Relaxed structures from a DFT study of an ordered monolayer of the carboxylic acid C12H24O3 (R-COOH → RCOO* + H*, R = 11-hydroxyundecyl, H* on a surface anion) on bare anatase TiO2(101)

They can include metastable forms, forms that only their symmetry keeps from distorting, and reference structures, such as a clean host or a free molecule. Many lattices were held, and may come from another functional. Learned potentials proposed many of the starting structures, and made any amorphous part.

A slab (24 C, 48 H, 38 O and 16 Ti atoms), relaxed in rev-vdW-DF2 with the first 12 atoms held:
126
Lattice="1.8875 5.1237 0 -7.5501 0 0 0 0 48" pbc="T T F"
O -3.777 1.525 1
O -0.002 1.525 1
O -5.664 3.627 1.66
O -1.889 3.627 1.66
Ti -3.776 3.12 1.879
Ti -0.001 3.12 1.879
Ti -3.777 0.345 2.408
Ti -0.002 0.345 2.408
O -3.777 5.083 2.402
O -0.002 5.083 2.402
O -3.776 2.171 3.378
O -0.001 2.171 3.378
O -5.664 5.036 4.487
O -1.888 5.036 4.487
Ti -3.778 1.652 5.318
Ti -0.003 1.654 5.318
O -5.665 2.075 5.397
O -1.89 2.075 5.397
O -3.776 3.569 5.992
O -0.002 3.568 5.993
Ti -5.664 3.931 6.088
Ti -1.89 3.931 6.09
O -3.782 0.643 6.891
O -0.006 0.643 6.891
O -5.659 3.568 8.058
O -1.886 3.568 8.059
Ti -3.779 0.258 8.809
Ti -0.005 0.258 8.808
O -5.669 0.66 8.937
O -1.893 0.661 8.935
O -3.777 2.124 9.575
O -0.002 2.125 9.577
Ti -5.665 2.501 9.7
Ti -1.889 2.501 9.704
O -5.688 4.351 10.413
O -1.908 4.351 10.414
O -5.645 2.198 11.654
O -1.874 2.197 11.655
Ti -5.683 4.055 12.319
Ti -1.907 4.053 12.32
O -3.799 4.457 12.404
O -0.024 4.454 12.411
O -3.793 0.744 13.186
O -0.018 0.749 13.175
Ti -5.707 1.137 13.31
Ti -1.93 1.138 13.319
O -5.737 2.984 13.989
O -1.966 2.984 13.987
H -5.972 3.384 14.902
H -2.203 3.384 14.903
O -5.649 0.445 15.102
O -1.854 0.465 15.117
C -4.879 0.158 16.124
C -1.092 0.17 16.144
O -2.473 4.156 16.266
O 1.308 4.165 16.283
H -3.925 1.964 16.57
H -0.14 1.976 16.602
C -4.644 1.292 17.084
C -0.859 1.301 17.112
H -5.563 1.893 17.156
H -1.779 1.901 17.182
H -6.986 0.292 18.4
H -3.217 0.285 18.368
C -4.122 0.911 18.464
C -0.34 0.918 18.495
H -3.064 2.772 18.768
H 0.718 2.778 18.811
H -4.867 0.282 18.985
H -1.088 0.287 19.011
C -3.828 2.164 19.29
C -0.047 2.169 19.329
H -4.733 2.801 19.316
H -0.951 2.806 19.355
H -6.249 1.234 20.748
H -2.478 1.234 20.707
C -3.373 1.885 20.72
C 0.406 1.885 20.762
H -6.042 3.729 21.02
H -2.273 3.73 20.959
H -4.153 1.31 21.255
H -0.376 1.308 21.293
C -3.065 3.168 21.49
C 0.714 3.165 21.545
H -3.955 3.826 21.474
H -0.175 3.824 21.528
C -2.638 2.94 22.938
H -5.53 2.263 23.019
H -1.756 2.272 22.963
C -6.415 2.927 22.997
H -1.517 4.779 23.126
H -5.294 4.765 23.229
H -3.437 2.399 23.48
H 0.336 2.376 23.527
H -3.199 4.909 23.634
C -2.316 4.241 23.67
H 0.568 4.889 23.717
C 1.449 4.22 23.755
C -1.897 4.045 25.125
H -4.815 3.332 25.25
H -1.016 3.377 25.17
C -5.698 3.998 25.214
H -2.659 0.76 25.291
H -6.474 0.716 25.425
H -2.7 3.517 25.673
H 1.045 3.456 25.741
C -3.47 0.237 25.834
H -4.35 0.905 25.758
H -0.605 0.833 25.944
C -7.27 0.17 25.967
C -3.093 0.073 27.305
H -4.06 4.398 27.431
H -0.318 4.546 27.407
C -4.939 5.066 27.416
H -5.75 1.821 27.501
H -1.89 1.861 27.609
H -3.64 2.122 27.744
H -2.021 4.69 27.85
C -2.824 1.411 27.988
H -5.735 4.552 27.987
C -6.451 1.242 28.124
H 0.205 1.873 28.289
O -5.762 1.03 29.371
O -2.672 1.296 29.402
H -3.565 1.104 29.757
H -6.405 0.7 30.026

A slab (24 C, 48 H, 38 O and 16 Ti atoms), relaxed in rev-vdW-DF2 with the first 12 atoms held:
126
Lattice="1.8875 5.1237 0 -7.5501 0 0 0 0 48" pbc="T T F"
O -3.777 1.525 1
O -0.002 1.525 1
O -5.664 3.627 1.66
O -1.889 3.627 1.66
Ti -3.776 3.12 1.879
Ti -0.001 3.12 1.879
Ti -3.777 0.345 2.408
Ti -0.002 0.345 2.408
O -3.777 5.083 2.402
O -0.002 5.083 2.402
O -3.776 2.171 3.378
O -0.001 2.171 3.378
O -5.668 5.033 4.484
O -1.89 5.036 4.477
Ti -0.001 1.644 5.334
Ti -3.782 1.658 5.32
O -5.666 2.067 5.401
O -1.891 2.072 5.39
O -3.78 3.567 5.975
O -0.002 3.564 5.993
Ti -5.67 3.938 6.084
Ti -1.892 3.929 6.062
O -3.771 0.634 6.886
O -0.007 0.628 6.894
O -1.915 3.546 8.028
O -5.649 3.552 8.055
Ti -3.786 0.242 8.801
Ti 0.006 0.214 8.852
O -5.662 0.63 8.936
O -1.892 0.612 8.937
O -0.003 2.115 9.501
O -3.78 2.092 9.575
Ti -1.887 2.471 9.627
Ti -5.67 2.495 9.682
O -5.644 4.317 10.448
O -1.89 4.297 10.388
O -5.768 2.115 11.603
O -1.818 2.144 11.591
Ti -1.881 4.026 12.285
Ti -5.647 3.954 12.447
O -3.766 4.301 12.532
O 0.013 4.4 12.482
O -3.784 0.797 12.727
Ti -5.663 1.135 13.227
Ti -1.937 1.108 13.168
O 0.006 0.646 13.326
O -1.75 2.918 13.946
O -5.721 2.858 13.957
H -1.216 3.009 14.794
O -2.629 0.662 15.049
O -4.907 0.595 15.077
H -5.879 3.253 15.415
C -3.764 0.624 15.648
O -0.551 2.841 16.322
O -5.884 3.343 16.444
C 0.49 3.032 16.965
C -3.738 0.662 17.158
H -3.901 1.73 17.414
H -5.803 0.107 17.537
H -2.718 0.411 17.486
H -2.786 3.875 17.51
C -2.904 4.919 17.852
C 0.532 2.949 18.471
H -0.367 0.998 18.667
H -1.519 2.332 18.788
H -5.999 2.662 18.775
H 0.383 3.979 18.852
C -0.505 2.014 19.084
C -2.766 4.984 19.376
H -4.771 0.909 19.717
H -1.737 4.693 19.665
H -3.668 3.056 19.757
H -4.792 4.415 19.879
C -3.762 4.097 20.126
C -0.375 1.982 20.604
H -1.255 0.031 20.919
H -6.897 1.675 20.878
H -2.405 1.369 21.046
H -0.494 3.011 20.999
C -1.373 1.064 21.302
C -3.578 4.109 21.646
H -2.544 3.802 21.893
H -5.569 0.023 22.02
H -4.46 2.167 22.014
H -5.601 3.511 22.137
C -4.567 3.206 22.387
C -1.197 1.063 22.819
H -0.158 0.77 23.066
H -1.317 2.096 23.199
H -0.164 4.231 23.175
H -3.209 0.436 23.314
C -2.168 0.143 23.553
C -4.39 3.215 23.907
H -3.354 2.916 24.158
H -5.245 1.263 24.28
H -4.503 4.252 24.281
H -6.409 2.588 24.378
C -5.373 2.302 24.643
C -1.972 0.157 25.067
H 0.957 4.997 25.309
H -2.098 1.193 25.44
H -0.909 3.32 25.462
H -2.09 4.632 25.527
C -1.053 4.362 25.807
C -5.214 2.325 26.166
H -4.171 2.058 26.426
H -5.997 0.339 26.548
H -5.363 3.357 26.539
H 0.331 1.616 26.624
C -6.173 1.377 26.889
C -0.916 4.424 27.327
H 0.1 4.113 27.632
H -2.903 0.353 27.657
H -2.977 3.899 27.669
H -1.874 2.517 27.756
C -1.981 3.582 28.029
C -6.029 1.429 28.409
H -4.977 1.254 28.7
H -6.286 2.442 28.77
O -6.905 0.5 29.068
H -4.5 4.833 29.341
C -1.974 3.726 29.541
H -1.718 4.764 29.829
H -1.24 3.042 30.005
O -3.314 3.41 30.008
H -3.313 3.396 30.983

A slab (24 C, 48 H, 38 O and 16 Ti atoms), relaxed in rev-vdW-DF2 with the first 12 atoms held:
126
Lattice="1.8875 5.1237 0 -7.5501 0 0 0 0 48" pbc="T T F"
O -3.777 1.525 1
O -0.002 1.525 1
O -5.664 3.627 1.66
O -1.889 3.627 1.66
Ti -3.776 3.12 1.879
Ti -0.001 3.12 1.879
Ti -3.777 0.345 2.408
Ti -0.002 0.345 2.408
O -3.777 5.083 2.402
O -0.002 5.083 2.402
O -3.776 2.171 3.378
O -0.001 2.171 3.378
O -5.665 5.036 4.482
O -1.889 5.035 4.484
Ti -0.003 1.649 5.321
Ti -3.779 1.66 5.324
O -5.666 2.074 5.392
O -1.891 2.073 5.397
O -3.776 3.567 5.985
O -0.004 3.57 5.99
Ti -5.667 3.933 6.084
Ti -1.888 3.938 6.068
O -3.787 0.636 6.891
O -0.002 0.639 6.888
O -5.657 3.557 8.038
O -1.894 3.561 8.055
Ti -0.008 0.234 8.818
Ti -3.779 0.257 8.821
O -5.668 0.631 8.948
O -1.895 0.657 8.915
O -0.01 2.112 9.55
O -3.775 2.119 9.563
Ti -5.675 2.49 9.682
Ti -1.886 2.506 9.654
O -5.731 4.328 10.404
O -1.856 4.331 10.425
O -5.663 2.146 11.592
O -1.882 2.162 11.659
Ti -5.667 4.002 12.347
Ti -1.943 4.062 12.346
O -3.798 4.426 12.351
O -0.022 4.424 12.501
O -3.792 0.719 13.193
O -0.025 0.739 13.169
Ti -1.898 1.141 13.23
Ti -5.699 1.184 13.29
O -5.671 2.944 13.919
O -1.995 2.956 14.007
H -2.297 3.305 14.913
O -5.718 0.341 15.031
H -6.09 3.63 15.085
O -1.884 0.601 15.318
O 1.23 3.959 16.066
C -5.199 0.031 16.181
C 0.466 5.003 16.234
O -2.704 4.079 16.378
H -6.293 1.659 16.976
H -4.56 1.846 16.998
C -5.367 1.116 17.219
C -1.74 0.094 17.691
H -0.868 4.797 17.823
H -0.762 2.029 17.899
H -2.517 2.13 17.891
C -1.676 1.517 18.253
H 0.832 4.567 18.258
C -5.346 0.749 18.698
H -6.186 0.066 18.931
H -4.423 0.202 18.957
H -4.644 2.718 19.221
H -6.399 2.545 19.267
C -5.455 2.03 19.531
C -1.667 1.433 19.783
H -2.529 0.821 20.116
H -0.766 0.87 20.103
H -0.865 3.408 20.182
H -2.628 3.315 20.258
C -1.703 2.769 20.521
C -5.399 1.847 21.045
H -4.462 1.33 21.325
H -6.224 1.184 21.375
H -4.668 3.843 21.433
H 1.124 3.696 21.507
C -5.486 3.183 21.787
C -1.627 2.59 22.039
H -0.687 2.064 22.298
H -2.445 1.92 22.368
H -0.905 4.582 22.481
H -2.66 4.41 22.581
C -1.708 3.899 22.822
C -5.41 3.062 23.308
H -4.465 2.559 23.591
H -6.223 2.399 23.664
H 1.101 4.912 23.746
H -4.692 5.071 23.662
C -5.502 4.41 24.026
C -1.605 3.714 24.336
H -0.648 3.215 24.582
H -2.402 3.023 24.676
H -2.82 0.603 24.755
H -4.568 0.386 24.873
C -1.713 5.026 25.111
C -5.414 4.298 25.548
H -6.645 1.207 25.845
H -4.46 3.813 25.828
H -6.214 3.624 25.91
H -0.839 0.987 26.025
C 0.138 0.524 26.26
C -1.595 4.862 26.626
H -0.614 4.415 26.874
H -2.354 4.136 26.979
H -4.636 1.501 27.121
H -2.894 1.788 27.058
C -3.658 1.055 27.381
C -7.222 0.44 27.778
H 0.92 2.519 27.859
H -4.363 5.092 28.007
H 1.442 4.911 28.227
C 0.282 1.821 28.425
H -0.746 2.229 28.421
C -3.585 0.897 28.899
H -4.258 0.081 29.228
H -2.562 0.6 29.197
O -3.891 2.114 29.584
O -6.73 1.855 29.762
H -4.858 2.104 29.773
H 0.292 1.276 30.343

A slab (24 C, 48 H, 54 O and 24 Ti atoms), relaxed in rev-vdW-DF2 with the first 18 atoms held:
150
Lattice="-5.6626 -5.1237 0 5.6626 -5.1237 0 0 0 48" pbc="T T F"
O -0.002 -8.722 1
O -1.889 -3.598 1
O 1.886 -3.598 1
O -1.889 -6.62 1.66
O 1.886 -6.62 1.66
O -0.002 -1.496 1.66
Ti -0.001 -7.128 1.878
Ti -1.889 -2.004 1.878
Ti 1.886 -2.004 1.878
Ti -0.002 -9.903 2.408
O -3.777 -5.164 2.402
O -0.002 -5.164 2.402
O 3.773 -5.164 2.402
Ti -1.89 -4.779 2.408
Ti 1.885 -4.779 2.408
O -0.001 -8.077 3.378
O -1.889 -2.953 3.378
O 1.886 -2.953 3.378
O -1.891 -5.211 4.481
O 1.886 -5.207 4.484
O 0.002 -0.087 4.484
Ti -0.004 -8.59 5.324
Ti -1.886 -3.46 5.321
Ti 1.886 -3.473 5.325
O -1.89 -8.168 5.39
O 1.886 -8.174 5.399
O 0.001 -3.045 5.392
O -3.776 -6.675 5.997
O -0.004 -6.678 5.986
O 3.777 -6.679 5.985
Ti -1.89 -6.306 6.07
Ti 1.885 -6.314 6.086
Ti 0.002 -1.183 6.079
O -0.018 -9.608 6.889
O -1.873 -4.484 6.885
O 1.888 -4.479 6.896
O 1.888 -6.685 8.028
O -1.89 -6.679 8.057
O 0 -1.558 8.061
Ti 0 -9.996 8.823
Ti -1.887 -4.861 8.812
Ti 1.885 -4.89 8.828
O -3.776 -4.491 8.905
O 0.006 -4.471 8.948
O 3.768 -4.473 8.954
O 0 -8.122 9.516
O -1.889 -2.995 9.517
O 1.887 -3.009 9.608
Ti 1.886 -7.765 9.666
Ti -1.889 -7.738 9.664
Ti 0.002 -2.616 9.681
O 1.88 -5.964 10.389
O -1.908 -5.877 10.434
O 0.024 -0.767 10.44
O 1.888 -8.159 11.605
O -1.774 -8.039 11.61
O -0.117 -2.935 11.623
Ti 1.876 -6.315 12.34
Ti -1.91 -6.171 12.342
Ti 0.021 -1.072 12.367
O -3.771 -5.866 12.516
O -0.006 -5.875 12.507
O 3.776 -5.88 12.493
O 1.881 -4.324 12.679
Ti 3.723 -4.017 13.137
O -0.025 -9.534 13.238
Ti 0.064 -4.004 13.186
O -1.858 -4.407 13.261
Ti -3.775 -3.893 13.375
O 1.878 -7.298 13.937
O -1.903 -7.337 13.979
O 0.056 -2.212 13.988
H -2.548 -7.218 14.722
H 0.687 -1.922 14.756
O 3.036 -4.507 14.969
O 0.771 -4.598 15.05
O -3.737 -4.554 15.288
C 1.934 -4.865 15.513
O 1.752 -1.618 15.791
C -3.467 -5.573 16.018
H 3.842 -6.733 16.29
H 1.374 -6.513 16.715
H -1.178 -6.995 16.798
C 2.053 -5.646 16.8
H -1.839 -4.566 16.968
C 3.488 -6.074 17.104
H 4.143 -5.184 17.081
C -2.549 -5.376 17.208
C -1.831 -6.661 17.627
H 1.644 -5.005 17.606
H -2.579 -7.46 17.772
H -0.199 -2.707 17.918
H -3.183 -5.002 18.038
H 0.397 -8.092 18.438
C 3.647 -6.776 18.449
H -2.658 -2.554 18.486
C -0.564 -2.045 18.728
H 0.07 -1.137 18.679
H -0.274 -5.68 18.781
C -1.003 -6.505 18.9
C -0.264 -7.79 19.276
H 3.287 -6.111 19.26
H -1 -8.611 19.393
H 1.472 -3.745 19.571
H -1.666 -6.208 19.735
H -3.714 -4.135 20.114
H -0.989 -3.639 20.131
C -0.367 -2.724 20.082
H 1.709 -2.167 20.336
H 1.296 -6.844 20.444
C 1.089 -3.085 20.377
C 0.559 -7.663 20.557
C 1.283 -8.95 20.945
H -0.744 -2.058 20.882
H -5.12 -4.643 21.06
H 3.092 -4.821 21.154
H -0.109 -7.36 21.386
H -2.218 -5.338 21.746
C 1.288 -3.773 21.728
H 0.648 -4.677 21.774
C 2.742 -4.172 21.982
H 3.381 -3.269 21.95
H -2.794 -2.91 22.098
C -3.553 -3.708 22.227
H 0.942 -3.104 22.539
C -2.857 -5.018 22.593
H -3.618 -5.81 22.73
H -0.935 -0.849 22.662
H 1.46 -8.512 23.064
H -0.7 -6.57 23.264
H 2.3 -5.793 23.343
C 2.958 -4.903 23.307
H -0.588 -9.577 23.519
C 4.412 -5.336 23.509
H -1.239 -4.139 23.734
C -1.995 -4.939 23.854
C -1.297 -6.268 24.144
H 2.642 -4.247 24.143
H -2.052 -7.06 24.302
H -2.634 -4.653 24.711
H -1.746 -1.851 24.831
O 0.321 -1.47 24.81
C -1.043 -0.994 24.791
H 0.409 -5.452 25.188
C -0.372 -6.222 25.343
O 0.229 -7.526 25.483
H 0.462 -1.974 25.631
H 4.429 -5.467 25.666
H 0.892 -7.495 26.195
H -0.94 -5.959 26.258

A slab (24 C, 48 H, 54 O and 24 Ti atoms), relaxed in rev-vdW-DF2 with the first 18 atoms held:
150
Lattice="-9.4376 5.1237 0 -1.8875 -5.1237 0 0 0 48" pbc="T T F"
O -1.889 -3.598 1
O -7.552 1.525 1
O -3.777 1.525 1
O -7.552 -1.496 1.66
O -3.777 -1.496 1.66
O -9.44 3.627 1.66
Ti -5.664 -2.004 1.878
Ti -1.889 -2.004 1.878
Ti -7.551 3.12 1.878
Ti -1.89 -4.779 2.408
O -9.439 -0.04 2.402
O -5.664 -0.04 2.402
O -1.889 -0.04 2.402
Ti -7.552 0.345 2.408
Ti -3.777 0.345 2.408
O -5.664 -2.953 3.378
O -1.889 -2.953 3.378
O -7.552 2.171 3.378
O -7.55 -0.093 4.484
O -3.779 -0.091 4.483
O -9.437 5.034 4.474
Ti -1.89 -3.477 5.322
Ti -7.55 1.652 5.322
Ti -3.776 1.651 5.323
O -3.779 -3.056 5.398
O -9.437 2.065 5.393
O -5.663 2.07 5.393
O -5.664 -1.561 5.991
O -1.893 -1.559 5.974
O -7.548 3.563 5.986
Ti -7.551 -1.193 6.075
Ti -3.776 -1.191 6.075
Ti -9.442 3.93 6.068
O -1.893 -4.494 6.883
O -7.539 0.628 6.891
O -3.785 0.633 6.891
O -9.449 3.542 8.012
O -7.543 -1.576 8.059
O -3.772 -1.565 8.051
Ti -1.89 -4.908 8.82
Ti -7.551 0.231 8.814
Ti -3.777 0.24 8.82
O -9.439 0.603 8.918
O -1.893 0.64 8.928
O -5.662 0.626 8.954
O -1.889 -3.03 9.547
O -7.546 2.109 9.5
O -5.67 -3.012 9.564
Ti -9.441 2.475 9.636
Ti -3.771 -2.636 9.663
Ti -5.667 2.482 9.676
O -7.547 -0.801 10.444
O -3.776 -0.787 10.428
O -9.456 4.278 10.378
O -3.794 -2.955 11.596
O -9.353 2.094 11.554
O -5.73 2.13 11.656
Ti -7.592 -1.112 12.348
Ti -3.775 -1.097 12.344
Ti -9.405 3.91 12.344
O -9.427 -0.831 12.511
O -1.893 -0.79 12.488
O -5.674 -0.703 12.461
O -1.877 -4.367 12.718
Ti -3.695 -4.043 13.158
O -3.747 0.689 13.19
Ti -9.497 1.183 13.248
O -7.591 0.677 13.28
Ti -5.681 1.078 13.258
O -9.477 2.876 13.908
O -3.885 -2.242 13.959
O -5.539 2.908 14.002
H -4.481 -1.976 14.746
H -6.799 -2.049 14.758
O -1.184 0.521 15.002
O -10.232 0.49 15.065
O -5.617 0.547 15.197
C -1.948 -4.911 15.539
O -5.54 -1.594 15.885
C -5.805 -0.365 16.076
H -8.821 3.833 16.882
C -9.558 4.654 16.88
H -1.128 -0.892 17.008
H -6.647 2.156 16.966
H -2.588 -2.813 17.11
H -7.518 -0.195 17.26
C -6.441 0.044 17.384
C -6.284 1.509 17.785
H -10.092 0.895 17.874
H -5.211 1.748 17.91
C -1.693 -4.586 18
H -3.685 -3.728 18.143
C -2.637 -3.382 18.058
H -6.072 -0.635 18.17
H -3.161 -0.642 18.432
H -9.021 -1.169 18.819
H -8.13 1.628 18.905
H -11.164 0 18.965
H -1.238 -2.138 19.136
C -7.05 1.808 19.076
C -2.293 -2.466 19.231
C -3.187 -1.233 19.369
H -4.239 -1.556 19.495
C -6.857 3.228 19.605
H -7.671 -1.724 19.812
H -6.749 1.086 19.86
H -3.63 1.51 19.866
H -2.338 -3.048 20.172
H -1.72 -0.04 20.419
C -2.773 -0.359 20.553
H -9.65 0.534 20.616
H -8.745 3.328 20.657
C -3.643 0.878 20.776
H -4.697 0.567 20.915
C -7.672 3.512 20.867
H -5.904 -1.525 21.346
C -9.391 -0.193 21.409
H -2.78 -0.975 21.473
H -8.323 -0.01 21.639
H -7.398 2.78 21.653
H -4.02 -3.125 21.843
C -3.19 1.699 21.985
C -5.919 -2.174 22.243
H -10.508 2.194 22.244
H -5.089 2.66 22.398
H -9.409 4.947 22.432
C -10.244 0.095 22.646
H -6.241 0.52 22.845
H -3.202 1.065 22.891
C -10.19 1.556 23.093
H -4.356 -1.105 23.285
H -9.14 1.845 23.299
C -5.411 -1.391 23.453
H -9.929 -0.567 23.478
H -2.15 -1.253 23.657
C -6.202 -0.129 23.743
H -7.243 -0.375 24.03
H -2.638 -3.66 24.167
C -1.623 -3.243 24.31
H -5.424 -2.039 24.347
C -1.723 -1.737 24.556
H -0.716 -1.298 24.683
O -5.539 0.566 24.822
H -6.116 1.271 25.166
H -10.657 1.372 25.207
H -3.746 0.227 25.479
H -3.535 -1.917 25.74
C -2.584 -1.353 25.757
O -2.83 0.063 25.79
H -2.068 -1.624 26.695

A slab (24 C, 48 H, 54 O and 24 Ti atoms), relaxed in rev-vdW-DF2 with the first 18 atoms held:
150
Lattice="-5.6626 -5.1237 0 5.6626 -5.1237 0 0 0 48" pbc="T T F"
O -0.002 -8.722 1
O -1.889 -3.598 1
O 1.886 -3.598 1
O -1.889 -6.62 1.66
O 1.886 -6.62 1.66
O -0.002 -1.496 1.66
Ti -0.001 -7.128 1.878
Ti -1.889 -2.004 1.878
Ti 1.886 -2.004 1.878
Ti -0.002 -9.903 2.408
O -3.777 -5.164 2.402
O -0.002 -5.164 2.402
O 3.773 -5.164 2.402
Ti -1.89 -4.779 2.408
Ti 1.885 -4.779 2.408
O -0.001 -8.077 3.378
O -1.889 -2.953 3.378
O 1.886 -2.953 3.378
O -1.89 -5.205 4.472
O 1.887 -5.213 4.485
O -0.004 -0.089 4.483
Ti 0 -8.596 5.323
Ti 1.885 -3.482 5.328
Ti -1.891 -3.445 5.327
O -1.889 -8.175 5.393
O 1.884 -8.172 5.394
O -0.001 -3.048 5.392
O -3.776 -6.676 5.979
O -0.003 -6.679 5.983
O 3.773 -6.679 5.989
Ti -1.892 -6.301 6.032
Ti 1.879 -6.309 6.094
Ti 0.007 -1.189 6.078
O 0.01 -9.617 6.891
O -1.887 -4.481 6.885
O 1.877 -4.49 6.896
O -1.898 -6.679 8.007
O 1.889 -6.699 8.053
O -0.006 -1.579 8.052
Ti 0.006 -10.03 8.82
Ti 1.883 -4.926 8.847
Ti -1.893 -4.846 8.818
O 0 -4.492 8.943
O 3.773 -4.498 8.91
O -3.777 -4.507 8.952
O -0.004 -8.136 9.509
Ti -1.89 -7.746 9.535
O 1.887 -3.009 9.53
O -1.892 -3.022 9.573
Ti 1.868 -7.76 9.72
Ti 0.015 -2.644 9.69
O -1.855 -5.942 10.399
O 1.889 -5.943 10.44
O -0.013 -0.811 10.43
O -1.895 -8.136 11.509
O 1.822 -8.155 11.626
O 0.034 -3.009 11.645
Ti -1.901 -6.185 12.321
Ti 1.893 -6.347 12.444
O -3.77 -5.906 12.411
O 3.783 -5.892 12.43
Ti 0.029 -1.152 12.358
O 0.019 -5.87 12.492
Ti 3.782 -3.981 12.99
O -1.892 -4.421 13.113
O -0.028 -9.595 13.261
O 1.941 -4.444 13.251
Ti 0.049 -4.028 13.308
Ti -3.774 -3.981 13.366
O -1.845 -7.418 13.918
O 1.924 -7.383 13.98
O 0.028 -2.23 13.998
H -1.288 -7.087 14.78
H 0.22 -1.739 14.949
O -3.753 -4.836 15.129
O -0.021 -4.726 15.133
O -0.453 -6.799 15.879
C 0.234 -5.743 15.891
O 0.419 -1.058 16.145
C -4.419 -5.226 16.167
H 2.461 -3.852 16.21
H 2.185 -6.311 16.383
C 1.41 -5.654 16.828
H -2.361 -3.453 16.874
C 1.976 -4.264 17.114
H 0.851 -8.683 17.38
H 1.156 -3.567 17.362
C -4.187 -4.473 17.452
H -2.099 -4.995 17.7
C -2.726 -4.083 17.704
H 1.106 -6.15 17.767
H -1.485 -7.705 17.855
H 3.79 -5.034 18.018
H -4.591 -5.078 18.28
C 2.971 -4.331 18.274
H -0.741 -2.306 18.499
C -2.094 -8.109 18.684
H -2.912 -7.381 18.856
H 2.46 -7.577 19.049
C -2.557 -3.354 19.036
H 2.455 -4.772 19.151
H -0.472 -3.846 19.334
C -1.114 -2.942 19.325
H 0.132 -6.617 19.527
H -0.496 -9.03 19.818
H -2.925 -4 19.858
C -1.247 -8.226 19.952
H 0.887 -1.19 20.17
C -0.531 -6.939 20.354
H -1.27 -6.125 20.483
H 4.082 -6.409 20.638
C -0.96 -2.203 20.655
H 3.767 -3.432 20.788
H 1.109 -2.748 20.976
C 0.486 -1.832 20.98
H 1.776 -5.588 21.133
H 0.995 -7.936 21.524
H -1.369 -2.83 21.472
C 0.299 -7.08 21.631
H -3.199 -5.199 21.756
C 1.094 -5.821 21.974
H 0.403 -4.96 22.055
C 0.655 -1.114 22.32
H 0.017 -0.208 22.329
H -0.377 -7.33 22.474
H -2.922 -6.745 22.569
C -3.557 -5.839 22.587
H 3.405 -4.475 22.687
H 0.291 -1.764 23.14
H 2.596 -6.798 23.189
H -1.533 -4.11 23.225
C 1.913 -5.929 23.262
C 2.721 -4.66 23.538
H 2.04 -3.794 23.607
C -3.332 -5.103 23.908
H -3.964 -4.192 23.936
H 1.235 -6.125 24.115
H -1.24 -5.623 24.108
C -1.865 -4.712 24.092
H -0.637 -8.638 24.369
H -3.661 -5.742 24.749
H 4.2 -5.631 24.801
C 3.544 -4.737 24.817
O -1.338 -8.672 25.048
C -1.594 -3.911 25.35
O -0.203 -3.523 25.325
H -2.242 -3.013 25.379
H 2.879 -4.823 25.692
H -1.81 -4.52 26.248
H 0.005 -3.05 26.151

A slab (12 C, 24 H, 35 O and 16 Ti atoms), relaxed in rev-vdW-DF2 with the first 12 atoms held:
87
Lattice="1.8875 5.1237 0 -7.5501 0 0 0 0 48" pbc="T T F"
O -3.777 1.525 1
O -0.002 1.525 1
O -5.664 3.627 1.66
O -1.889 3.627 1.66
Ti -3.776 3.12 1.878
Ti -0.001 3.12 1.878
Ti -3.777 0.345 2.408
Ti -0.002 0.345 2.408
O -3.777 5.083 2.402
O -0.002 5.083 2.402
O -3.776 2.171 3.378
O -0.001 2.171 3.378
O -5.661 5.037 4.478
O -1.894 5.034 4.485
Ti -3.778 1.654 5.323
Ti -0.004 1.652 5.324
O -5.663 2.072 5.393
O -1.892 2.071 5.396
O -3.775 3.565 5.997
O -0.005 3.569 5.973
Ti -5.667 3.933 6.072
Ti -1.888 3.935 6.079
O -3.775 0.63 6.891
O -0.007 0.637 6.889
O -5.691 3.548 8.02
O -1.864 3.561 8.07
Ti -3.773 0.246 8.818
Ti -0.009 0.23 8.825
O -5.669 0.616 8.924
O -1.89 0.649 8.946
O -3.773 2.13 9.487
O -0.01 2.091 9.604
Ti -5.668 2.481 9.637
Ti -1.894 2.499 9.69
O -5.693 4.288 10.382
O -1.869 4.353 10.452
O -5.539 2.111 11.56
O -2.011 2.181 11.659
Ti -5.622 3.949 12.335
Ti -1.921 4.055 12.362
O -3.768 4.358 12.486
O -0.003 4.375 12.503
O 0.012 0.796 12.745
Ti -1.796 1.07 13.196
Ti -5.678 1.21 13.241
O -3.776 0.664 13.344
O -5.699 2.913 13.896
O -1.873 2.895 14.022
H -1.44 3.159 14.853
O -6.398 0.501 15.06
O -1.123 0.517 15.066
C 0.023 0.14 15.526
H -4.372 2.864 15.833
H 0.934 3.804 16.705
C -5.657 4.347 16.724
C -4.483 3.366 16.807
H -3.708 0.669 16.957
H -3.544 3.917 16.99
H -5.687 4.992 17.626
H -5.725 1.881 17.758
C -3.692 1.199 17.93
C -4.721 2.328 17.903
H -2.672 1.62 18.028
H -1.169 3.607 18.134
H -4.749 2.82 18.895
H -3.106 4.959 18.987
C -3.956 0.213 19.069
C -1.106 4.153 19.098
H -0.065 4.523 19.165
H -0.51 1.453 19.265
H -3.913 0.752 20.036
C -0.403 1.985 20.232
H -2.407 2.804 20.178
C -1.364 3.172 20.243
H 0.641 2.349 20.259
H -5.46 4.423 20.291
H -1.281 3.71 21.209
H -6.165 0.167 21.294
C -5.32 4.921 21.269
H -1.66 0.629 21.364
C -0.612 0.988 21.373
O -4.731 2.692 22.148
H -3.791 2.954 22.106
H -0.467 1.5 22.343
H 0.99 3.535 22.387
C -5.514 3.882 22.364
H -5.289 4.32 23.356
